DFT results

Formula & Symmetry & System & Functional & Remark & Result \\
\hline
orthorhombic PbHfS3 & No. 62 & T/K = 300 & r2SCAN+rVV10 & - & cubic anharmonic force as a percentage of the harmonic force at classical thermal displacements 17; four-phonon scattering as a percentage of all scattering of heat-carrying phonons 11; coherences' conductivity κC as a percentage of total lattice thermal conductivity 9 \\
orthorhombic Ca2ZnHfS5 & No. 36 & - & r2SCAN & - & spontaneous electric polarisation (Ps) 36.3 μC/cm2; upper-bound estimate of the polarization reversal barrier Eb 62.6 meV/atom; upper bound on the polar well depth 62.6 meV/atom; upper bound on the ideal switching field 37.3 MV/cm; E_nonpolar − E_polar 62.6 meV/atom \\
tetragonal Ag2ZnGeSe4 & No. 82 & - & r2SCAN & - & root-mean-square displacement of Ag along one axis at 298 K 0.191 Å; root-mean-square displacement of Zn along one axis at 298 K 0.139 Å; root-mean-square displacement of Ge along one axis at 298 K 0.109 Å; root-mean-square displacement of Se along one axis at 298 K 0.131 Å \\
cubic ordered ZnTe0.75Se0.25 & No. 215 & p-type carriers & PBEsol on HSE06 bands + SOC & - & drift mobility at 300 K 140 cm² V⁻¹ s⁻¹; weighted carrier mobility at 300 K 94 cm² V⁻¹ s⁻¹; diffusivity at 300 K 3.6 cm²/s; carrier momentum relaxation time τm at T = 300 K 41 fs; acoustic-mode share of the electrical resistance to the nearest 5 per cent 10; 300 K effective mass for conductivity calculations 0.51 m₀ \\
CaMg3Si4O12 & C2 & - & r2SCAN & without LO-TO splitting & top zone-centre optical mode 1056 cm-1 \\
rhombohedral Cu2NiMn3O8 & No. 166 & - & r2SCAN+U & - & r.m.s. amplitude of thermal vibration of Cu along the c-axis at T = 298 K 0.085 Å; root-mean-square displacement of copper perpendicular to the c axis at 298 K 0.086 Å; r.m.s. amplitude of thermal vibration of Ni along the c-axis at T = 298 K 0.060 Å; root-mean-square displacement of nickel perpendicular to the c axis at 298 K 0.072 Å; r.m.s. amplitude of thermal vibration of Mn along the c-axis at T = 298 K 0.064 Å; root-mean-square displacement of manganese perpendicular to the c axis at 298 K 0.061 Å \\
orthorhombic C12H16CoN2O8 & No. 44 & - & HSE06 & - & ε_inf 2.73; index of refraction 1.65; birefringence 0.171; sub-gap reflectivity R 0.060; electronic dipole polarizability 29.5 Å³ per formula unit \\
orthorhombic Ba2TiS4 & No. 62 & p-type carriers & r2SCAN + SOC & - & Seebeck coefficient S at T = 900 K and doping concentration 1e+18 cm⁻³ 753 uV/K; Seebeck coefficient S at T = 900 K and doping concentration 1e+19 cm⁻³ 554 uV/K; Seebeck coefficient S at T = 900 K and doping concentration 1e+20 cm⁻³ 358 uV/K; Seebeck coefficient S at T = 900 K and doping concentration 1e+21 cm⁻³ 167 uV/K \\
rhombohedral Ag2TiTeO6 & No. 146 & p-type carriers & r2SCAN + SOC & The undoped crystal's own electrons and holes change the coefficient by 10 μV/K or more up to 10¹⁸ per cm³ at 900 K, and the second set's often at heavier doping and lower temperature too. Those values hang on the gap, and on giving electrons and holes the same relaxation time. r2SCAN usually makes a gap too narrow. HSE06 gives these bands a gap of 2.41 eV & Seebeck coefficient S at T = 600 K and doping concentration 1e+18 cm⁻³ 828 uV/K; Seebeck coefficient S at T = 600 K and doping concentration 1e+19 cm⁻³ 629 uV/K; Seebeck coefficient S at T = 600 K and doping concentration 1e+20 cm⁻³ 431 uV/K; Seebeck coefficient S at T = 600 K and doping concentration 1e+21 cm⁻³ 232 uV/K \\
KNa2CuO2 & I4mm & - & r2SCAN & - & volume per atom 17 A^3/atom \\
orthorhombic CdAs2 & No. 33 & - & r2SCAN+rVV10 & without LO-TO splitting & top zone-centre optical mode 265 cm-1 \\
cubic Sc2InS4 & No. 227 & - & r2SCAN & - & phonon free energy Fph(50 K) 37 meV/atom; phonon free energy Fph(100 K) 34 meV/atom; phonon free energy Fph(200 K) 18 meV/atom; phonon free energy Fph(298 K) -7 meV/atom; phonon free energy Fph(600 K) -129 meV/atom; phonon free energy Fph(1000 K) -349 meV/atom \\